Simulation summary

Compound, Space group, Theory, Interband ε2 averaged over 800–2500 nm
calcium ruthenium trioxide (CaRuO3), R-3c, r²SCAN, 4.5
SrRh4B4, P42/n, r²SCAN, 19
AgAu14Bi, P4/mmm, r²SCAN, 51
Ca7Ni4Si13, P4/m, r²SCAN, 30
Hf3NiIr2ZnAl2, Amm2, r²SCAN, 34
Pt2Mo-type MoNi2, -, r²SCAN, 44
AcHg2Al2, P4/nmm, r²SCAN, 30
Ti2MoCu, P4/mmm, r²SCAN, 36
Sr2RuGaN, P4/mmm, r²SCAN, 35
Sc2ZrRh5Si2, P4/mbm, r²SCAN, 29
Pd4Se, P-421c, r²SCAN, 43
alpha-AuSe, C2/m, r2SCAN+rVV10, 7.0
Y3ScIr8, R3m, r²SCAN, 62
Ti2MnIr, P4/mmm, r²SCAN, 23
Ca5Rh2Sn, I4/mcm, r²SCAN, 23
Sc2ZnAl3, Fmmm, r²SCAN, 26